Task: estimate the HSE06-D3(BJ)//r2SCAN+rVV10 result for the reaction O-H* + Ru(C6H6)(chd) → O-Ru(C6H6)(chd·H)* (Ru(C6H6)(chd) = (benzene)(1,3-cyclohexadiene)ruthenium) on OH-terminated amorphous SiO2 (4.1 OH nm⁻²) (1.45 nm² supercell) (remark: r2SCAN+rVV10 missed its lab check on barriers; a lower path may exist; one patch of a glass that a learned potential made; the slab has a lower form).
Answer: activation barrier (from the adsorbed state) 0.86 eV and transition-state energy (relative to the separated reactants) -0.33 eV